Compound; Symmetry; Case; Method; Density of states within about 0.4 eV of the Fermi energy [states/eV per atom]
cubic OSc6Y2; #225; Y-site Ti, 1 in 8; PBEsol; 1.407